MACE-MPA-0 (machine-learned potential) gives Al2O6SnZn [R3, No. 146] a bulk modulus of 183 GPa. DFT-HSE06 predicts that ordered Hg0.75Zn0.25S0.25Te0.75 [R3m, No. 160] has a bulk modulus of 45 GPa. EAM (force field) predicts that AuNi4Ti [F-43m, No. 216] has a bulk modulus of 150 GPa. PET-OMAD-S (machine-learned potential) gives Al2B6Cd [P6/mmm, No. 191] a bulk modulus of 186 GPa.